Simulation summary

| compound | space group | functional | energy of formation [eV/atom] | experimental value |
|---|---|---|---|---|
| WN | P63/mmc, no. 194 | DFT (PBE) | -0.4 | WN (δ, WC-type, P-6m2): formation enthalpy = -24.5 kJ/mol, or -0.127 eV/atom (298 K) |